An ordered monolayer of the amine C10H6F17N (R-NH2 → RNH2*, R = 1H,1H,2H,2H-perfluorodecyl) on bare monoclinic HfO2(-111) (3.44 molecules per nm², 3 per cell) was studied in r2SCAN+rVV10 on rev-vdW-DF2 geometries (remark: this kind of calculation missed its lab check; such changes were mostly too negative), where its work function change upon coating (vacuum level shift, no band bending) equals -1.27 eV.